{"compound": "S₂Se₄Sn₃", "space_group": "P3̄m1", "system": "P-3m1 order with 17% unlike pairs", "method": "PBE+D3(BJ)", "average volume per atom [Å³/atom]": 24}